compound	space group	case	functional	remark	result	experimental value
TiReS4	P-3m1	on the lattice of WReS4	PBE+D3(BJ)	-	average distance from each atom to its closest neighbor 2.390 Å; mean Ti-site bond distance (CN = 6) 2.388 Å	-
monoclinic CoFeB2	No. 11	(100)-plane biaxial strain: -3%	DFT-PBEsol	-	maximum first-shell Co–neighbour separation r_max 2.174 Å; lattice strain Δd/d_0 of the (100) planes 3.071 %	-
WZ aluminum arsenide	-	in the GaAs lattice	DFT (LDA)	-	bulk modulus K 80 GPa	unstrained AlAs (zincblende, F-43m): bulk modulus = 77 GPa
delafossite CuPrO2	-	uniaxially strained by -2% along [1-100]	DFT-PBE	-	net magnetic moment μ 0.50 μ_B/atom	-
rhombohedral Os4GeSi3	No. 146	(11-20)-plane biaxial strain: +1.5%	DFT-PBEsol	doubtful	effective mass of electrons 1.71 m₀	-
tetragonal NbTaLi2O6	No. 83	-	DFT-PBEsol	-	directional harmonic mean hole mass ⟨1/m_h*⟩⁻¹ 1.771 m₀	-
SnSb2Te4	-	sheet, +0.75% biaxial strain in its plane	DFT (LDA)	-	VBM depth below vacuum 5.09 eV	-
tetragonal VTaS5	No. 107	-	DFT-PBE	-	crystallographic density D_x 2.919 g/cm^3; average distance from each atom to its closest neighbor 2.236 Å; lattice parameter a 6.320 Å; c 11.17 Å; mean V-site bond distance (CN = 5) 2.240 Å	-